First-principles data

Q: What does r²SCAN give for LiCuAl2Se4 [I-4, #82]?
A: The net magnetization is 0.00 μB/atom.

Task: estimate the r²SCAN result for CoRuP [P4/nmm, #129].
Answer: net magnetization 0.00 μB/atom

Q: What does r²SCAN give for NbBeGe [Pnma, #62]?
A: The net magnetization is 0.00 μB/atom.

Q: What does r²SCAN give for TlAgF6 [P4/mnc, #128]?
A: The net magnetization is 0.00 μB/atom.

Task: estimate the r2SCAN+rVV10 result for Ba2SrV2O8 [R3m, #160].
Answer: net magnetization 0.00 μB/atom

Q: What does r²SCAN give for LiSbF6 [R-3]?
A: The net magnetization is 0.00 μB/atom.

Q: What does r²SCAN give for YNb4N3 [R-3m, #166]?
A: The net magnetization is 0.00 μB/atom.

Q: What does r2SCAN+U give for vanadium(II) oxide [R3m, #160]?
A: The net magnetization is 0.00 μB/atom.